We ran r2SCAN meta-GGA on cubic Ra2CmTaO6 (Fm-3m) and found that its effective density of states in the valence band at 300 K is 2.3e+20 cm⁻³, its energy separation to the next valence band of the same spin is 0.00 eV and its energy offset to the valence-band maximum of the other spin channel is 1.23 eV.

We ran r2SCAN meta-GGA on LaYPd5Ga2 (P4/mmm) and found that its free-carrier plasma energy without interband screening is 4.24 eV, its minimum unscreened plasma energy over polarizations is 3.89 eV, its energy of the lowest plasmon mode is 11.20 eV, its localised surface plasmon Q factor (−ε_1/ε_2) for 633 nm light is 0.21, its fraction of incident sunlight absorbed by an opaque specimen is 42 % and its visible light transmittance of a 10 nm film is 29 %.

When Co7Ni (Fm-3m) is calculated with r2SCAN meta-GGA, the V/N is 11 Å^3/atom.

We ran r2SCAN+rVV10 on orthorhombic SrSn2Te4 (Cmcm) and found that its DOS(E_F) is 0.053 per eV per atom.

We ran r2SCAN meta-GGA on rhombohedral Hf4AuC2N (R-3m) and found that its ρλ along the worst axis is 33.4 ×10⁻¹⁶ Ω m².

When monoclinic Sr2Cu2Ga (C2/c) is calculated with r2SCAN meta-GGA, the Sr 4d PDOS at E_F (states/eV/Sr atom) is 0.57, the Cu 3d PDOS at E_F (states/eV/Cu atom) is 0.12, the Ga 4s PDOS at E_F (states/eV/Ga atom) is 0.024 and the Ga 4p PDOS at E_F (states/eV/Ga atom) is 0.94.

When monoclinic ordered Cs0.5Li0.5ClF4 (C2/m) is calculated with r2SCAN meta-GGA, the electronic band gap at the r2SCAN level without SOC is 3.73 eV.

We ran r2SCAN meta-GGA on monoclinic Ag3PtRh3O8 (C2/m) and found that its shear modulus is 31.1 GPa, its Young's modulus (Y) is 86.7 GPa, its ν is 0.39, its ρ is 7.78 g/cc, its hydrostatic bulk modulus is 136 GPa and its elastic anisotropy (universal index) is 8.7.

When monoclinic LaPtAu11 (C2/m) is calculated with r2SCAN meta-GGA, the d_NN(Au–Au) is 2.72 Å, the nearest-neighbour bond length d(Pt–Au) is 2.77 Å and the nearest-neighbour bond length d(La–Au) is 3.26 Å.

When hexagonal LiCd3 (P6_3/mmc) is calculated with r2SCAN meta-GGA, the average net Bader charge per Li atom is 0.86 e and the average net Bader charge per Cd atom is -0.29 e.

When monoclinic ordered BaPt3Sn0.5Ge0.5 (C2/m) is calculated with r2SCAN meta-GGA, the volume-normalised absorption cross-section of a small spherical particle in water over 400–700 nm is 17 μm²/μm³ and the volume-normalised absorption cross-section of a small spherical particle in water over 700–1350 nm is 5.8 μm²/μm³.

When monoclinic Ag2RuBr4F2 (C2/m) is calculated with r2SCAN+rVV10, the electron effective mass at 22° from [10−1] is 3.5 mₑ, the conduction-band effective mass along b is 3.5 mₑ and the electron effective mass at 10° from [101] is 9.8 mₑ.